Simulation summary

Within r2SCAN+rVV10, Zr5TlB8Bi (P3m1) is found to have a volume of 13.4 Å³/atom. Zr4Tc7Ge6 (Im-3m) was studied in DFT-r2SCAN, where its density equals 8.93 g/cm³, its energy above competing phases equals 114 meV/atom, its cohesive energy equals 5.77 eV/atom and its states at Fermi level equals 0.81 per eV per atom. La2CdAs4 (Pm) was studied in DFT-r2SCAN, where its volume equals 25.7 Å³/atom. 9R-SiC (R3m) was studied in HSE06+D3, where its theoretical least direct gap equals 4.47 eV and its density equals 3.31 g/cm³. In experiments on SiC (3C, F-43m), the smallest direct gap is 5.8 eV (X5v-X1c critical point transition, assigned with band calculation, reflectivity). In experiments on SiC (α, P63mc), the density is 3220 kg/m³, or 3.22 g/cm³ (298 K). Within DFT-r2SCAN, a (111)-oriented Ti3AgAu2Al3 surface (Cmcm) is found to have a surface energy of 1.32 J/m2. ZrRe24Ga4 (I-43m) (face: (1 0 0)) was studied in r2SCAN, with faces that a learned potential relaxed and DFT didn't, where its formation energy of a 5 nm particle, from slabs that a learned potential relaxed and DFT didn't equals 0.344 eV per atom. Within DFT-r2SCAN, the (110) surface of ZrInAl2 (I4/mmm) is found to have a surface energy of 1.34 J/m2. Within r2SCANh, CuInZrS3 (Cmcm) is found to have a formation energy of -1.15 eV/atom. LiCuCdGeS4 (I-4) was studied in DFT-HSE06, where its theoretical band gap equals 2.48 eV. Within DFT-HSE06, BiNb3O10 (P-1) is found to have a theoretical least direct gap of 2.90 eV. Ni21InB20 (Pm-3m) was studied in DFT-r2SCAN, where its formation energy equals -0.24 eV/atom. The (100) surface of Rb2CuAs (Cmcm) was studied in DFT-r2SCAN, where its semilocal ionisation energy equals 1.31 eV and its semilocal electron affinity equals 0.00 eV. Within G0W0 with spin-orbit coupling, Ba3SiO5 (I4/mcm) is found to have a theoretical band gap of 5.70 eV. Within DFT-r2SCAN, rock salt ScAs (Fm-3m) is found to have a bulk modulus of 92 GPa. Ti8Pb3O4 (C2/m) was studied in DFT-r2SCAN, where its volume equals 15.0 Å³/atom. Cr17FeSi36 (P4/mmm) (compare: mixture) was studied in PBEsol against the same mixture relaxed again, where its energy in PBEsol above the mixture of its competing phases equals 15 meV per atom.